DFT results

HSE06 hybrid DFT gives MgZrAu2Si2 (space group P-6m2) (remark: doubtful: it includes the strain energy of another functional's geometry) a formation energy from the elements of -0.58 eV atom⁻¹.